Computed values

Crystal & Space group & System & Functional & Remark & Result \\
\hline
Co$_{2}$Sb$_{3}$ & #167 & on the lattice of Mo2Sb3 & HSE06 hybrid DFT & - & density of states within about 0.2 eV of the Fermi energy 0.470 states/eV per atom \\
CuRuMoW & #25 & - & r2SCAN meta-GGA & - & density of states within about 0.2 eV of the Fermi energy 0.709 states/eV per atom; mean Fermi speed 4.172 10⁵ m/s \\
Zn$_{5}$CoZr & #123 & - & SCAN+rVV10 & - & density of states within about 0.2 eV of the Fermi energy 0.607 states/eV per atom \\
NiFe$_{7}$ & #225 & - & r²SCAN+rVV10 & not the ground state; doubtful: the average over energy may be far from the value at the Fermi level itself, and can even change the other way & density of states within about 0.2 eV of the Fermi energy 0.895 states/eV per atom \\
Ga$_{3}$Au$_{5}$ & #123 & - & r²SCAN-L & - & density of states within about 0.2 eV of the Fermi energy 0.307 states/eV per atom \\
BeAu2SiTe4 & I-42m & - & r2SCAN meta-GGA & - & density of states within about 0.2 eV of the Fermi energy 0.043 states/eV per atom \\
famatinite Cu$_{3}$SbS$_{4}$ & #121 & - & r2SCAN meta-GGA & - & density of states within about 0.2 eV of the Fermi energy 0.141 states/eV per atom \\
Ga$_{2}$Pb & #139 & - & BEEF-vdW & - & density of states within about 0.2 eV of the Fermi energy 0.503 states/eV per atom \\
AuEu$_{2}$Ge & #225 & - & LDA (VWN) & - & density of states within about 0.2 eV of the Fermi energy 2.909 states/eV per atom; mean Fermi speed 0.932 10⁵ m/s; near-E$_{F}$ spin polarization 82.67 %; largest local magnetic moment (spin contribution) 6.646 μB \\
HgNiPtTi & #119 & - & DFT (PBEsol) & - & density of states within about 0.2 eV of the Fermi energy 0.971 states/eV per atom; mean Fermi speed 1.505 10⁵ m/s \\
Ga$_{5}$AlCu$_{2}$La$_{2}$ & #38 & - & r²SCAN+D3(BJ)-ATM & - & density of states within about 0.2 eV of the Fermi energy 0.327 states/eV per atom \\
Cu$_{2}$AuCd$_{3}$Mg$_{2}$ & #21 & - & AM05 & - & density of states within about 0.2 eV of the Fermi energy 0.240 states/eV per atom \\
MoB & #141 & -4.5% uniaxial strain along [001] & HSE06 hybrid DFT & - & density of states within about 0.2 eV of the Fermi energy 0.273 states/eV per atom; elastic strain energy 36.46 meV atom⁻¹; uniaxial stress (tension positive) -26.42 GPa \\
Ti$_{4}$O$_{5}$ & #87 & +2% biaxial strain in the (001) plane & HSE12s & - & density of states within about 0.2 eV of the Fermi energy 0.231 states/eV per atom; elastic strain energy 11.52 meV atom⁻¹; average in-plane normal stress (+ tensile, − compressive) 8.983 GPa \\
AlZrHf & #194 & - & vdW-DF & - & density of states within about 0.2 eV of the Fermi energy 0.996 states/eV per atom; G$_{H}$ 53.11 GPa; Young's modulus (Voigt–Reuss–Hill average) 136.3 GPa; stiffness matrix element C11 177.7 GPa; stiffness matrix element C12 89.12 GPa; stiffness matrix element C13 58.00 GPa \\
Rh$_{2}$SrO$_{6}$ & #162 & - & r²SCAN-L & - & density of states within about 0.2 eV of the Fermi energy 0.737 states/eV per atom; near-E$_{F}$ spin polarization 21.66 %; largest local magnetic moment (spin contribution) 0.573 μB \\